- Pd₆CuSn₂ (P4₂/mnm), Ni_Pd (13-fold site), 1 in 24: r²SCAN lattice constant a 8.167 Å, lattice constant c 4.177 Å, mean distance from the doped site to its 13 nearest neighbours 2.792 Å, change in volume per atom -0.743 %
- CaV₄O₁₀ (Pm): r²SCAN lattice constant a 4.753 Å, lattice constant b 3.586 Å, lattice constant c 11.29 Å
- La₃NiSn (P6₃/mmc), Cd_Sn, 1 in 6: r²SCAN lattice constant a 7.887 Å, lattice constant c 5.383 Å, mean distance from the doped site to its 12 nearest neighbours 3.803 Å, change in volume per atom 1.315 %
- La₈AsP₃Te₄ (R3̄m): r²SCAN lattice constant a 8.791 Å, lattice constant c 22.35 Å